Simulation summary

r²SCAN+D3(BJ) run on NbAu [Cmme], (100) surface, 7.2 Å film finished: calculated band gap = 0.00 eV
PET-OMat-S (machine-learned potential) run on Hf2S3Te, As substituting for Te in a sheet, 1 in 6 finished: substitution energy = 0.97 eV